Computed values

RbAl₃Te₅ (space group Cm) by r2SCAN with spin-orbit coupling → VBM spin splitting (r2SCAN) 6 meV, Rashba parameter at the VBM (r2SCAN) 0.05 eV Å, uniaxial share of the spin texture around the valence band maximum, calculated with r2SCAN 66 %, overall single-axis fraction of the VBM spin texture (r2SCAN) 65 %, r2SCAN spin splitting at the conduction band minimum 2 meV
BiGaO₃ (space group R3c) by r2SCAN (remark: without LO-TO splitting) → highest optical phonon frequency at Γ 690 cm-1
LiAgAu2 (space group P4/mmm) by PBEsol → net magnetic moment μ 0.00 μB/atom
LiSCN (space group R3m) by HSE06 → calculated min. direct gap 5.40 eV, calculated density 1.65 g cm⁻³, ΔE vs. competing phases 253 meV per atom
Na₁₁Si₆As₅Te₂₂ (space group C2), gap: HSE06, wavelength: 589, thickness: 30 by r2SCAN+rVV10 with independent particles and HSE06's gap, at long wavelengths → independent-particle refractive index in the long-wavelength limit 3.31, independent-particle birefringence Δn in the long-wavelength limit 0.454
CaIn₆Sn (space group Fm3̄m) by r2SCAN → hyperbolic bandwidth 0.00 eV, C*ab 1, L* colour parameter 95, CIE a* -1, b* color value (+ yellow, − blue) 1, lowest principal plasma energy 6.68 eV
KLa₂CuSeS₃ (space group Cmcm) by r2SCAN → calculated density 4.31 g cm⁻³, ΔE vs. competing phases 3 meV per atom, atomisation energy per atom 4.92 eV atom⁻¹
Rb₂SnBr₂Cl₂ (space group I4/mmm) by r2SCAN+rVV10 → volume 36.6 Å3/atom
ScTeCl (space group Pmmn) by vdW-DF3-opt2 → formation energy per atom -1.70 eV atom⁻¹
CaAs₂O₆ (space group P3̄1m) by r2SCAN → ε∞ 3.35, frequency of the softest optical mode at the Brillouin-zone center 193 cm-1, top of the phonon spectrum at Γ with the LO–TO correction applied 786 cm-1
Li₃Pb₇ (space group P6₃mc) by r2SCAN → volume 26.8 Å3/atom
LiSrBi (space group F4̄3m) by HSE06 → volume 35.4 Å3/atom